Calculated properties

Q: What does TASK on r2SCAN geometries give for Bi-doped SiGe (F-43m, 6.25% of Ge sites substituted, 1.5×10²¹ cm⁻³) (chemically ordered alloy, periodic neutral impurities, r2SCAN lattice of the undoped host, spin-orbit coupling neglected) (remark: the same calculation in HSE06 missed its lab check)?
A: The computed change in the band gap on doping (between the host-like band edges) is -0.173 eV.

Q: What does r2SCAN give for Sc-doped β-Ga₂O₃ (C2/m, 4.17% of Ga sites substituted, 1.6×10²¹ cm⁻³) (periodically repeated neutral dopants, site with 6 O neighbors and point symmetry m, r2SCAN lattice constants of the pristine host, no SOC) (remark: the same calculation in HSE06 missed its lab check)?
A: The computed change in the band gap on doping (between the host-like band edges) is 0.159 eV.